Calculated properties

orthorhombic copper nickel iridium sulfide CuNiIrS4 (Imma), neutral Ni-on-Ir antisite defect (Ni(Ir)), 28 atoms per supercell, pure elements as reference
functional: r2SCAN
remark: doubtful: it includes the strain energy of another functional's geometry
E_form: 0.20 eV

monoclinic MnGe2Cl6 (C2/m), neutral H interstitial (H(i)), 27 atoms per supercell, pure elements as reference
functional: HSE06
remark: doubtful: it includes the strain energy of another functional's geometry
E_form: 1.97 eV